copper [No. 225], substitutional-interstitial Mn-N pair (Mn on the Cu site), 108-site cell, d_pair = 1.85 Å, 4 host neighbors in common, CN(N–Cu) = 5
functional: r2SCAN
V_rel(pair) − ΣV_rel(isolated defects): -1.2 Å^3
greatest distance moved by a host atom: 0.15 Å
Mn Bader charge: 0.82 e
shortest Mn-Cu interatomic distance: 2.51 Å
off-centre shift of manganese relative to its lattice site: 0.10 Å
N Bader charge: -1.26 e